{"formula": "O vacancy in amorphous In–Ga–Zn–O with a cation ratio In:Ga:Zn of 2:3:1", "case": "averaged over samples", "xc": "HISS", "remark": "a learned potential made the glass; not checked against measurements", "energy of the conduction band minimum relative to the (+2/0) transition level, between each charge state's most favourable site [eV]": 0.15}
{"formula": "single O2 molecule in an interstitial position in amorphous 1:1 In-Ga oxide", "case": "site next to a void, relaxing at q = 0 to triplet O2 with no O–metal bonds", "xc": "HISS", "remark": "a learned potential made the glass; not checked against measurements, and a related check on crystals missed; one site in one model", "(−1/0) charge transition level below the CBM [eV]": 0.88}
{"formula": "an interstitial O2 molecule in amorphous In-Ga oxide (In:Ga = 2:1)", "case": "at a site beside a void where it rests at charge 0 as a triplet O2 molecule, with O bonded to no metal, and O bonded to In at 2.62 Å", "xc": "HSE06 (relaxed in HSE06)", "remark": "a learned potential made the glass; not checked against measurements, and a related check on crystals missed; one site in one model; the glass itself moved as HSE06 relaxed it", "(−2/0) charge transition level below the CBM [eV]": 0.79, "(−1/0) charge transition level below the CBM [eV]": 0.76, "(−2/−1) charge transition level below the CBM [eV]": 0.81}
{"formula": "N occupying the oxygen site in amorphous 10:1:1 In-Ga-Zn oxide", "case": "O site originally coordinated by Ga (1.87 Å) and two In (2.19 and 2.31 Å)", "xc": "r²SCAN", "remark": "a learned potential made the glass; not checked against measurements, and a related check on crystals missed; a single hole may be bound too weakly; one site in one model; in a larger cell the conduction band may take its electrons", "(−1/0) charge transition level below the CBM [eV]": -0.16, "(−1/0) charge transition level above the VBM [eV]": 1.19}
{"formula": "interstitial O2 in amorphous InGaZnO_x (In:Ga:Zn = 5:1:3)", "case": "at a site beside a void where it rests at charge 0 as a triplet O2 molecule, with O bonded to Zn at 2.47 Å, In at 2.64 Å, and O bonded to Zn at 2.40 Å", "xc": "HISS", "remark": "a learned potential made the glass; not checked against measurements, and a related check on crystals missed; one site in one model; includes a lasting rearrangement of the glass", "(−1/0) charge transition level below the CBM [eV]": 1.51, "(−2/−1) charge transition level below the CBM [eV]": 0.83}
{"formula": "nitrogen substituting for oxygen in amorphous indium gallium oxide with In:Ga = 1:5", "case": "at the oxygen site bound to gallium at 1.87 and 1.94 Å and to indium at 2.16 Å before defect formation", "xc": "HISS", "remark": "a learned potential made the glass; not checked against measurements, and a related check on crystals missed; a single hole may be bound too weakly; one site in one model; includes a lasting rearrangement of the glass", "(0/+1) charge transition level below the CBM [eV]": 1.57, "(0/+1) charge transition level above the VBM [eV]": 2.56}
{"formula": "vacant O site in amorphous In–Zn oxide (In:Zn = 1:5)", "case": "150-atom model no. 6", "xc": "HSE06", "remark": "a learned potential made the glass; not checked against measurements; the RPA puts such levels lower in energy; corrected for the glass's own relaxation", "energy of the conduction band minimum relative to the (+2/0) transition level, between each charge state's most favourable site [eV]": -0.25}
{"formula": "F on O's site in amorphous In-Ga oxide (In:Ga = 1:2)", "case": "at an O site originally bonded to Ga at 1.85 Å, In at 2.12 Å, In at 2.19 Å, Ga at 2.21 Å", "xc": "HSE06", "remark": "a learned potential made the glass; not checked against measurements; one site in one model; the ion has left its site, so it's more like an interstitial near a neutral vacancy", "(−1/+1) charge transition level below the CBM [eV]": -0.58}
{"formula": "O-site N dopant in low-density a-InGaZnO4 (4.75 g/cc)", "case": "O site originally coordinated by Ga (1.80 Å) and two Zn (1.91 and 2.10 Å)", "xc": "HSE06 (relaxed in HSE06)", "remark": "a learned potential made the glass; not checked against measurements, and a related check on crystals missed; one site in one model", "(0/+1) charge transition level below the CBM [eV]": 1.45, "(−1/0) charge transition level below the CBM [eV]": 0.56, "(−1/+1) charge transition level above the VBM [eV]": 1.71, "(0/+1) charge transition level above the VBM [eV]": 1.27, "(−1/0) charge transition level above the VBM [eV]": 2.16}
{"formula": "O at an interstitial site in amorphous In-Ga-Zn oxide (In:Ga:Zn = 1:2:1 at. ratio)", "case": "at a site where it rests at charge 0 as a peroxide ion, with O bonded to In at 2.14 Å, In at 2.20 Å, and O bonded to Zn at 2.01 Å, Zn at 2.21 Å, In at 2.25 Å", "xc": "DD-PBE0", "remark": "a learned potential made the glass; not checked against measurements, and a related check on crystals missed; a single hole may be bound too weakly; one site in one model", "(−1/0) charge transition level below the CBM [eV]": 0.62, "(−2/−1) charge transition level below the CBM [eV]": 1.90, "(−1/0) charge transition level above the VBM [eV]": 3.22, "(−2/−1) charge transition level above the VBM [eV]": 1.94}
{"formula": "N occupying the oxygen site in amorphous 2:1:2 In-Ga-Zn oxide", "case": "at the oxygen site bound to gallium at 1.82 and 1.85 Å and to zinc at 1.98 Å before defect formation", "xc": "HSE06 (relaxed in HSE06)", "remark": "a learned potential made the glass; not checked against measurements, and a related check on crystals missed; the RPA puts such levels lower in energy; one site in one model", "(−1/+1) charge transition level below the CBM [eV]": 0.68}
{"formula": "chlorine substituting for oxygen in amorphous gallium zinc oxide with Ga:Zn = 2:1", "case": "O site originally coordinated by two Ga at 1.85 and 2.03 Å and two Zn at 2.12 and 2.15 Å", "xc": "HSE06 (relaxed in HSE06)", "remark": "a learned potential made the glass; not checked against measurements; one site in one model", "(−1/+1) charge transition level below the CBM [eV]": -0.36}
{"formula": "O at an interstitial site in amorphous In-Ga-Zn oxide (In:Ga:Zn = 1:3:6 at. ratio)", "case": "at a site where it rests at charge 0 as a peroxide ion, with O bonded to Ga at 1.92 Å, Zn at 2.02 Å, and O bonded to Zn at 2.05 Å, Zn at 2.06 Å, In at 2.65 Å", "xc": "HSE06", "remark": "a learned potential made the glass; not checked against measurements, and a related check on crystals missed; a single hole may be bound too weakly; one site in one model", "(−1/0) charge transition level below the CBM [eV]": 0.72, "(−2/−1) charge transition level below the CBM [eV]": 1.55, "(−1/0) charge transition level above the VBM [eV]": 1.81, "(−2/−1) charge transition level above the VBM [eV]": 0.98}
{"formula": "nitrogen substituting for oxygen in amorphous indium gallium oxide with In:Ga = 3:1", "case": "oxygen position formerly bound to one gallium (1.91 Å) and three indium atoms (2.20, 2.21, 2.33 Å)", "xc": "HSE06", "remark": "a learned potential made the glass; not checked against measurements, and a related check on crystals missed; a single hole may be bound too weakly; one site in one model", "(0/+1) charge transition level below the CBM [eV]": -0.03, "(−1/0) charge transition level below the CBM [eV]": 1.29, "(0/+1) charge transition level above the VBM [eV]": 2.31, "(−1/0) charge transition level above the VBM [eV]": 0.98}
{"formula": "N occupying the oxygen site in amorphous 1:1:2 In-Ga-Zn oxide", "case": "O site originally coordinated by three Zn (1.93, 2.01, 2.11 Å) and one In (2.08 Å)", "xc": "HSE06", "remark": "a learned potential made the glass; not checked against measurements, and a related check on crystals missed; the RPA puts such levels lower in energy; one site in one model", "(−1/+1) charge transition level below the CBM [eV]": 0.68}
{"formula": "an interstitial O2 molecule in amorphous In-Ga-Zn oxide (In:Ga:Zn = 1:1:4)", "case": "at a site beside a void where it rests at charge 0 as a triplet O2 molecule, with O bonded to Zn at 2.44 Å, and O bonded to no metal", "xc": "HSE06", "remark": "a learned potential made the glass; not checked against measurements, and a related check on crystals missed; one site in one model", "(−2/0) charge transition level below the CBM [eV]": 0.70, "(−1/0) charge transition level below the CBM [eV]": 1.06, "(−2/−1) charge transition level below the CBM [eV]": 0.33}
{"formula": "single O2 molecule in an interstitial position in amorphous 1:1 Ga-Zn oxide", "case": "void-adjacent site where it sits as triplet O2 in charge state 0, one O not bonded to any metal, the other bonded to Zn at 2.39 Å", "xc": "r²SCAN", "remark": "a learned potential made the glass; not checked against measurements, and a related check on crystals missed; one site in one model", "(−2/0) charge transition level below the CBM [eV]": 0.83, "(−1/0) charge transition level below the CBM [eV]": 0.75, "(−2/−1) charge transition level below the CBM [eV]": 0.90}
{"formula": "nitrogen substituting for oxygen in amorphous indium zinc oxide with In:Zn = 2:1", "case": "at an O site originally bonded to Zn at 1.87 Å, In at 2.04 Å, Zn at 2.05 Å", "xc": "HSE06", "remark": "a learned potential made the glass; not checked against measurements, and a related check on crystals missed; a single hole may be bound too weakly; one site in one model", "(0/+1) charge transition level below the CBM [eV]": 0.26, "(−1/0) charge transition level below the CBM [eV]": 0.07, "(0/+1) charge transition level above the VBM [eV]": 1.58, "(−1/0) charge transition level above the VBM [eV]": 1.76}
{"formula": "chlorine substituting for oxygen in amorphous indium zinc oxide with In:Zn = 1:2", "case": "O site originally coordinated by Zn (1.88 Å) and two In (2.03 and 2.05 Å)", "xc": "HSE06 (relaxed in HSE06)", "remark": "a learned potential made the glass; not checked against measurements; one site in one model; the ion has left its site, so it's more like an interstitial near a neutral vacancy; includes a lasting rearrangement of the glass", "(−1/+1) charge transition level below the CBM [eV]": -0.49}
{"formula": "H at an interstitial site in amorphous In-Ga-Zn oxide (In:Ga:Zn = 4:2:3 at. ratio)", "case": "168-atom model no. 4", "xc": "r²SCAN", "remark": "a learned potential made the glass; not checked against measurements; the RPA puts such levels lower in energy", "E_CBM − ε(+1/-1) for the lowest-energy site at each q (hydride only at q = -1) [eV]": -1.17, "energy of the conduction band minimum relative to the (+1/-1) transition level, between each charge state's most favourable site [eV]": -1.03}
{"formula": "self-trapped holes (a peroxide at charge +2) in amorphous In-Ga-Zn oxide (In:Ga:Zn = 3:2:1)", "case": "mean over sites at the top of the valence band", "xc": "r²SCAN", "remark": "a learned potential made the glass; not checked against measurements, and a related check on crystals missed", "(0/+2) charge transition level below the CBM [eV]": 1.37, "(0/+2) charge transition level above the VBM [eV]": -0.01}
{"formula": "nitrogen substituting for oxygen in amorphous indium zinc oxide with In:Zn = 1:1", "case": "at an O position whose bonds to In were 2.08, 2.09, 2.26 and 2.33 Å long before the defect was created", "xc": "HISS", "remark": "a learned potential made the glass; not checked against measurements, and a related check on crystals missed; a single hole may be bound too weakly; one site in one model", "(0/+1) charge transition level below the CBM [eV]": 1.21, "(0/+1) charge transition level above the VBM [eV]": 1.64}
{"formula": "N occupying the oxygen site in amorphous 3:1:2 In-Ga-Zn oxide", "case": "O site, original bond lengths Zn–O 1.93 Å, In–O 2.17 Å, Zn–O 2.22 Å, In–O 2.26 Å", "xc": "HSE06", "remark": "a learned potential made the glass; not checked against measurements, and a related check on crystals missed; the RPA puts such levels lower in energy; one site in one model", "(−1/+1) charge transition level below the CBM [eV]": 0.43}
{"formula": "oxygen interstitial in a-Ga2O3", "case": "site optimized at q = 0 to a peroxide unit, with Ga neighbors 1.93 and 2.05 Å from one O and 1.85 and 2.02 Å from the other", "xc": "HISS", "remark": "a learned potential made the glass; not checked against measurements, and a related check on crystals missed; a single hole may be bound too weakly; one site in one model", "(−1/0) charge transition level below the CBM [eV]": 1.79, "(−2/−1) charge transition level below the CBM [eV]": 2.64, "(−1/0) charge transition level above the VBM [eV]": 2.93, "(−2/−1) charge transition level above the VBM [eV]": 2.08}